Computed values

Calculations on Br3 Ce3 O6 Ta1 (P63/m) with r²SCAN+U yield a dNN(Ta–O) of 2.00 Å, a dNN(Ce–O) of 2.28 Å and a dNN(O–Br) of 3.15 Å.
Calculations on AgSb2S4 (C2/c) with r2SCAN yield a dNN(Ag–S) of 2.51 Å and a dNN(Sb–S) of 2.57 Å.